Calculated properties

compound & space group & system & theory & result \\
\hline
Ca$_2$AuGa(110) surface & P4/mmm, No. 123 & 7.6 Å film & LDA & work function 2.9 eV \\
GaAl$_2$P$_2$Sb & I-4m2, No. 119 & - & r2SCAN & lattice constant a 4.026 Å; lattice constant c 17.15 Å; density 3.673 g/cm³; mean distance to the nearest neighbour 2.438 Å; shortest distance between two atoms 2.404 Å \\
Mg$_3$CdSe$_4$ & P-43m, No. 215 & Zn$_{Cd}$, 1 in 8 & r2SCAN+rVV10 & calculated widest gap near the Fermi level 2.578 eV; calculated gap between filled and empty levels 2.578 eV \\
Tl$_5$BiSe$_4$ & C2/m, No. 12 & - & HSE06 & energy of formation -0.4 eV/atom \\
Rb$_4$Au$_2$SbBi & Amm2, No. 38 & neutral V$_{Sb}$, 32-atom cell & r2SCAN & calculated gap between filled and empty levels 0.000 eV \\
La$_2$Pt$_5$Zn$_5$ & Pmmm, No. 47 & Fe$_{Pt}$ (next to 6 Zn), 1 in 10 & PET-OMat-S (machine-learned potential) & substitution energy 2.0 eV \\
La$_2$Ni$_3$AlGe$_4$ & P-4m2, No. 115 & - & PBEsol & energy of formation -0.7 eV/atom \\
KYTe$_2$(10-10) surface & R-3m, No. 166 & 7.7 Å film & r2SCAN & surface energy 0.6 J/m2 \\